## α-cristobalite SiO2(101) with 4.9 single silanols per nm², etch step (*O)3SiBr + HCl(g) → (*O)2SiBrCl + *OH (HCl breaking the Si-O back bond), 1.63 nm² cell
HSE06-D3(BJ)//r2SCAN+rVV10 results
calculated initial thin-slab band gap including surface states: 7.19 eV
slab HOMO energy vs. vacuum before the reaction step: -8.63 eV
pre-reaction lowest unoccupied energy level of the slab with respect to vacuum: -1.44 eV
calculated band gap of the thin slab at the transition state, including surface states: 5.73 eV
calculated band gap of the thin slab with adsorbed products, including surface states: 6.46 eV

## amorphous Si$_3$N$_4$ surface terminated with 4.3 NH$_2$ and 4.3 NH per nm², etch step (*N)3Si(NH2) + H2O(g) → (*N)2Si(NH2)(OH) + *NH (H2O breaking the Si-N back bond), Si site with initial Si-N bond lengths of 1.73, 1.73, 1.79 and 1.79 Å, cleavage of the 1.79 Å bond, 1.16 nm² surface cell
HSE06-D3(BJ)//r2SCAN+rVV10 results
remark: its edge-sharing tetrahedra may be unusually reactive; one patch of a glass that a learned potential made; one site of one small amorphous model; the surface is metastable, as it has a lower form
calculated band gap of the thin slab with adsorbed products, including surface states: 4.26 eV

## (2×1)-reconstructed Si(100) surface with each dimer atom capped by a single Cl, etch step (*O)(*Si)(*SiCl)SiCl + Cl2(g) → (*Si)(*SiCl)SiCl2 + *OCl (Cl2 breaking the Si-O back bond; O inserted in one of its back bonds), lateral cell size: 1.18 nm²
r2SCAN+rVV10 results
remark: its k-points omit Γ, so the gap may be too wide
calculated initial thin-slab band gap including surface states: 1.71 eV
calculated electronic gap of the thin product slab (surface states included, no gas-phase products present): 1.54 eV